Calculated properties

- the reactant complex of the gas-phase ligand exchange Mo(CH2CHCH2)Cp(CO)2 + Zn(C2H5)2 → Mo(C2H5)Cp(CO)2 + Zn(CH2CHCH2)(C2H5), singlet: ωB97X-D3(BJ) Zn–C separation for the bond created by the reaction 2.47 Å, Mayer bond order for the zinc–carbon bond established in the course of the reaction 0.54
- reaction Ru(cymene)(chd)* → Ru(cyclo[CH2CHCHCHCHCH])(cymene)* + H* on Ru(0001) precovered with 5.0 H per nm², 1.59 nm² cell, chd: 1,3-cyclohexadiene, cymene: p-cymene: rev-vdW-DF2 (remark: the search may have missed a lower arrangement of the layer) d$_{TS}$(C-H), breaking bond 1.54 Å, ν‡ (magnitude of the imaginary frequency, fixed slab) 899 cm^-1, Bader charge on the adsorbate in the transition state (net) 0.04 e, zero-point energy correction to the forward activation energy -0.11 eV
- gaseous SiBr2I2, name: dibromodiiodosilane: binary-encounter-Bethe (BEB) theory on Hartree-Fock orbitals with an ωB97M-V threshold (remark: not checked against measurements) maximum total electron-impact ionization cross section 20.1 Å², energy of the electron-impact ionisation cross-section maximum 58 eV
- pseudomorphic vanadium on platinum (111): r²SCAN+rVV10 (remark: this method missed its lab check on wetting; the slab's magnetism may be an artefact) energy per atom to add ML 1, referenced to strain-free bulk metal (negative if wetting) -0.09 eV, formation energy per atom of monolayer 2 relative to the unstrained bulk metal -0.25 eV, formation energy per atom of monolayer 3 relative to the unstrained bulk metal 0.09 eV, Δγ for the first monolayer, bulk-metal reference -0.21 J/m², mean adatom binding energy in the first ML, gas-phase atom reference (positive = bound) 5.00 eV, overlayer-to-subsurface energy difference per atom, E$_{sub}$ − E$_{surf}$, for the first ML capped by one substrate layer -1.46 eV
- (0001) slab in vacuum with 10 cation layers cleaved from bulk wurtzite AlN (space group P6_3mc), (2×2) cell, OH⁻(ads) on the (+) face, H⁺(ads) on the (−) face, 3 of each per 33 Å²: one-shot HSE06 on r²SCAN+rVV10 orbitals and geometries (remark: not checked against measurements; sensitive to the arrangement of H; the k-mesh can miss a band edge) ionization potential of the positively poled surface 6.02 eV, ionization potential (IP) of the negative polar face 3.28 eV, EA of the positively polarized surface 3.56 eV, depth of the conduction band minimum below the vacuum level of the negative polar face 0.81 eV, calculated energy band gap (counting any surface states) 2.46 eV
- clean Cu(111), (cyclopentadienyl)tris(dimethylamido)hafnium adsorbed on a full inhibitor layer of methanesulfonic acid (bound by MeSO3H → CH3SO3* + ½ H2; 5.4 per nm²), less one molecule per cell,, 1.48 nm² surface unit cell: optB88-vdW//r²SCAN+rVV10 (remark: not checked against measurements; the reference layer relaxed to a lower form) adsorption energy for molecular (undissociated) adsorption, negative if favourable -1.06 eV
- gas-phase reaction Ru(acac)3 + HF → RuF(acac)2 + Hacac, acac: acetylacetonato: transition-state theory on r²SCAN-D4//PBE0-D3(BJ) (remark: not checked against measurements; the saddle lies below the separated products; the barrier from the reactants' complex may be much higher) log10 of the rate per molecule in s⁻¹ at a co-reactant partial pressure of 100 Pa and 200 °C -5.1, log10 of the rate per molecule in s⁻¹ at a co-reactant partial pressure of 100 Pa and 300 °C -3.7, log10 of the rate per molecule in s⁻¹ at a co-reactant partial pressure of 100 Pa and 400 °C -2.8
- Si substituting for Ni at the (101) twin boundary in MnP-type NiSi, 0.99 solute atoms per nm²: r²SCAN + Landauer transport (remark: this method missed its lab check on pure metals' clean boundaries; a lower structure may exist; may not be converged) RA_doped − RA_clean -0.16 fΩ m², resistance-area product 1.52 fΩ m², mean electron reflection probability 48.6 %, conductance per area from the Landauer formula 0.3206 ×10¹⁵ S/m²
- gas-phase insertion WH2Cp2 + SiCl2 → WH(SiHCl2)Cp2: ωB97X-D3(BJ) Hirshfeld charge on W in the product 0.15 e, Hirshfeld charge on Si in the product 0.17 e
- F-terminated Si(111) with one F per top-layer Si atom, etch step (*Si)2SiF2 + H(g) → (*Si)SiHF2 + *Si• (H• breaking the Si-Si back bond; once the site has reacted with 1 F2), surface unit cell of 1.15 nm²: HSE06-D3(BJ)//r²SCAN+rVV10 with a CCSD(T) cluster correction (remark: not checked against measurements; an adsorbed atom starts beneath the surface) reaction energy from the separated reactants to the product -1.51 eV
- an O vacancy in amorphous In-Ga-Zn oxide (In:Ga:Zn = 1:1:4), 156-atom sample no. 4: DD-PBE0 + transition-state theory with r²SCAN prefactors (remark: a learned potential made the glass; not checked against measurements) log10 of the defect diffusion coefficient in cm²/s for charge state +2 at 100 °C -21.7, log10 of the defect diffusion coefficient in cm²/s for charge state +2 at 200 °C -17.2, log10 of the defect diffusion coefficient in cm²/s for charge state +2 at 300 °C -14.2, log10 of the defect diffusion coefficient in cm²/s for charge state +2 at 400 °C -12.2
- amorphous InGaZnO$_{4}$ generated with a cooling rate of 270 K/ps, O atom (neighbours Ga at 1.91 Å (which has 4 O), Ga at 1.94 Å (5 O), In at 2.17 Å (4 O); 3.69 Å from the defect) at interstitial H (charge -1; as H on metal; nearest metals In at 1.8 Å, Zn at 2.1 Å, In at 2.8 Å, Ga at 3.1 Å and Zn at 3.3 Å): LAK on r²SCAN geometries (remark: such values missed their lab check; a learned potential made the glass; usually not the lowest form at this charge; includes a lasting rearrangement of the glass) ¹⁷O QCC (C_Q) 5.21 MHz, quadrupole asymmetry parameter η 0.50
- gaseous SrH2⁻, doublet, anion of: strontium dihydride: ωB97X-D3(BJ) ZPVE 0.150 eV
- gas-phase reaction Co(Me-amd)2 → Co(Me-amd)(CH3) + CH3NCNCH3, Me-amd: N,N'-dimethylacetamidinate: transition-state theory on PBE0-D3(BJ) with Lindemann falloff (remark: the same calculation in ωB97M-V missed its lab check on main-group rates; the saddle lies below the separated products; a ground state's spin is unsure; a bond opens before this saddle, over an unknown barrier) log10 of the upper-bound first-order rate constant (s⁻¹) at 300 °C under 100 Pa of N$_{2}$ -7.4
- aqueous conversion of [La(C4H4O6)(H2O)7]⁺ (capped square antiprismatic, singlet, ligand bound by 2 carboxyl O, protonated at alcohol O ×2) to [La(C4H4O6)(H2O)6]⁺ (tricapped trigonal prismatic, singlet, ligand bound by 2 alcohol OH and 1 carboxyl O, protonated at coordinated alcohol O ×2), balanced by liquid water; ligand, in any protonation state: L-tartrate: PBE0-D3(BJ)/SMD//B3LYP-D4 with no outer waters (remark: not checked against measurements) ΔG° at 25 °C -1.9 kJ mol⁻¹
- rock salt-type AlN:In (25% of cations), σ = 0, single SQS configuration, Al$_{36}$In$_{12}$N$_{48}$: DFT (LDA) (remark: the same calculation in r2SCAN+rVV10 missed its lab check) energy relative to the wurtzite phase 352.1 meV per formula unit
- parallel bilayer of SnSe2 on HfSe2 midway between AbC AbC and AbC BcA stacking, stacking written from the bottom layer up, anion sites capitalized, lattice mismatch fully accommodated by strain: HSE06-D3(BJ) on r²SCAN+rVV10 geometries (remark: not checked against measurements; sensitive to the layer spacing, which this method didn't relax) relative stacking energy (AbC AbC taken as zero) 35.84 meV per unit cell
- hydroxylated monoclinic HfO$_{2}$(-111) with terminal and bridging OH densities of 2.3 and 2.3 nm⁻² respectively, band of the C-O stretch of CO bonded to Mo (the higher in wavenumber of 2 such; one mode per cell) at the reacting site after the step Mo(CO)6 → Mo(CO)5* + CO, 1.3 nm² supercell: DFT-PBEsol (remark: not checked against measurements; the product may have lower forms) out-of-plane IR intensity per cell 190 km/mol
- β-Si$_{3}$N$_{4}$(0001) surface with 6.0 NH$_{2}$ and 6.0 NH groups per nm², Se atom (in HSe, which has no bond to the surface; bonded to H; accepting 4 H bonds from N) of reacted H2Se (split into HSe (with no bond to the surface) and H (on N)), adsorption density 0.67 nm⁻²: r²SCAN ΔSCF on r²SCAN+rVV10 geometries (remark: not checked against measurements; other products may be lower) Se 3d5/2 core-level shift with respect to Se bound to 2 H atoms in gaseous H$_{2}$Se -5.52 eV, Se 3d5/2 BE shift, initial-state part (reference: Se bonded to 2 H in gas-phase H$_{2}$Se) -3.56 eV, Se 3d5/2 BE shift due to final-state effects, referenced to Se with 2 bonded H neighbors in H$_{2}$Se vapor -1.96 eV
- indium zinc oxide (amorphous, 1 In per 1 Zn), In atom (bonded to 5 O; 2.14 Å from the defect) at an O vacancy (charge +2; the missing O was bonded to 3 In; nearest metals In at 1.9 Å, In at 2.1 Å, In at 2.6 Å, Zn at 2.9 Å and Zn at 3.3 Å): LAK on r²SCAN geometries (remark: such values missed their lab check, which had only other elements; a learned potential made the glass) C_Q(¹¹⁵In) -161 MHz
- W(110) with 3.5 F/nm² on the terrace, etch step *WF2 + *F → WF3(g) (the W is an adatom, and takes F from the terrace), surface unit cell of 1.13 nm²: r²SCAN+rVV10 zero-point correction to the activation barrier -0.02 eV
- amorphous SiO$_{2}$ surface with an OH density of 4.1 nm⁻², reaction O-H* + SiMe3(OEt) → O-SiMe2(OEt)* + CH4 (first ligand exchange), surface cell area 1.45 nm²: r²SCAN+rVV10 (remark: this method missed its lab check on barriers; a higher saddle may lie on the way; one patch of a glass that a learned potential made; the saddle covers only part of the step) activation barrier from the adsorbed state 1.73 eV, energy of the transition state above the separated reactants 0.67 eV, energy barrier of the reverse surface reaction, from adsorbed products 2.49 eV, overall reaction barrier, maximum energy rise from any state to a subsequent state, including product desorption 1.73 eV
- aqueous cleavage of the Si-O bond of Si(OH)2-O in the ring Si(OH)2O(SiH2O)4 (a cluster model of SiO2) by water (helped by H3PO4), 3 additional explicit H₂O, etchant at 1 mol L⁻¹, associative reaction path: r²SCAN-D4/SMD//B3LYP-D4 (remark: this method missed its lab check) Gibbs energy of activation at 25 °C taken as the largest increase from the reactants or any preceding minimum 82.2 kJ mol⁻¹, per-bond log10 TST rate (rate in s⁻¹) for 1 M etchant at T = 25 °C -1.6
- zincblende BP in F-43m, $\mathrm{Sn_{B}}$, q = +1: PBEsol (partly with r²SCAN force constants) + T-matrix (remark: not checked against measurements; from a small supercell, whose images affect the defect strongly) resonance frequency for phonon scattering 3.4 THz
- intermediate in the aqueous oxidation of the Ge-Si bond of Ge(SiH3)(OH)2-SiH3 (a cluster model of SiGe) by ClO⁻, 3 further explicit waters, etchant at 1 mol/L, multistep oxidation; at this point: with the bond whole: ωB97M-V/SMD//B3LYP-D4 Wiberg bond index of the Ge–Si bond to the leaving group 0.85, IAO atomic charge at the Ge centre 0.81 e, IAO charge on the leaving Si 0.51 e
- CF adsorbate on a bare α-Al$_{2}$O$_{3}$(0001) slab, undissociated, 0.73 molecules/nm²: r²SCAN+rVV10 (remark: at best metastable, as a reacted form is lower in r2SCAN+rVV10) deformation energy of the substrate 1.07 eV, adsorbate deformation energy 0.07 eV, interaction term of the adsorption energy, with adsorbate and surface in their deformed geometries -2.89 eV, nonlocal vdW term of the adsorption energy -0.15 eV, ΔE$_{ZPE}$ on adsorption 0.10 eV, highest adsorbate harmonic frequency 1235 cm^-1
- N-covered Al(111) at a coverage of 4.8 N atoms/nm², starting from the clean surface, surface unit cell of 0.83 nm²: rev-vdW-DF2//r²SCAN+rVV10 (remark: a rebuilt layer, which a real surface needn't reach; r2SCAN+rVV10 missed its lab check on level shifts) Φ 4.19 eV, work function change upon surface modification -0.05 eV
- h-BN, $\mathrm{Re_{B}}$: DFT-HSE06 (remark: spin-orbit coupling matters here, and is left out; less sure for a partly filled d or f shell; a charge may not be stable; the host's gap may be too narrow) (-/2-) thermodynamic transition level above the valence band edge 5.22 eV, (-/2-) thermodynamic transition level below the conduction band edge 0.29 eV
- SiCl$_{4}$ as a crystalline solid, hypothetical P21/c molecular crystal with 4 formula units in the primitive cell, packing taken from the Ge analog: rev-vdW-DF2 (remark: this method missed its lab check on differences between like compounds) zero-point energy change on sublimation -1.7 kJ mol⁻¹
- NbTe$_{4}$ in P4/mcc, r2SCAN-relaxed structure: HSE06 + Boltzmann transport with a constant relaxation time (remark: the same calculation in r2SCAN missed its lab check on Hall coefficients for a constant mean free path; without dispersion, so weakly bound layers or chains may lie too far apart; so anisotropic that a polycrystal's value can lie far from the mean) 295 K ordinary Hall coeff. (low field, B along a, − for electrons, + for holes) -7.28 ×10⁻¹⁰ m³/C, low-field ordinary R$_{H}$ (295 K, H ∥ c) -41.8 ×10⁻¹⁰ m³/C, directionally averaged low-field Hall coefficient R$_{0}$ at T = 295 K -18.8 ×10⁻¹⁰ m³/C
- zincblende InP, $\mathrm{O_{i}}$, neutral charge state: DFT-HSE06 shortest O–P interatomic distance 1.57 Å, shortest O–In interatomic distance 2.07 Å, separation of oxygen from its 2nd nearest neighbouring indium atom 2.93 Å, separation of oxygen from its 2nd nearest neighbouring phosphorus atom 3.31 Å, interatomic distance r(O–P) to the 3rd closest P atom 3.32 Å
- gas-phase reaction TiCp2Me2 + NH3 → TiCpMe2(NH2) + CpH: transition-state theory on ωB97M-V//PBE0-D3(BJ) (remark: not checked against measurements; the barrier from the reactants' complex may be much higher) log10 of the rate per molecule in s⁻¹ at a co-reactant partial pressure of 100 Pa and 200 °C -13.0, log10 of the rate per molecule in s⁻¹ at a co-reactant partial pressure of 100 Pa and 300 °C -10.2, log10 of the rate per molecule in s⁻¹ at a co-reactant partial pressure of 100 Pa and 400 °C -8.2